DFT results

Crystal & System & Functional & Remark & Mean bond length ⟨r⟩ of the stretching bonds [angstrom] & Cartesian spring constant between the bonded atoms along the internuclear axis [eV/Å²] & Weight of the assigned motion in the band [%] \\
\hline
amorphous SiO2 with 4.1 OH/nm² & band of the Si-O stretch of OH bonded to Si (mixed with the bend of OH bonded to Si; motion of the slab's own bonds; the higher in wavenumber of 2 such; one mode per cell) at the reacting site before the step O-H* + O-SiH3* → (O)2SiH2* + H2 (earlier: SiH3(NiPr2) binds at O-H and loses NiPr2 as HNiPr2), cell area 1.5 nm² & r2SCAN+rVV10 & one small patch, and a learned potential made the glass & 1.597 & 31.9 & 50 \\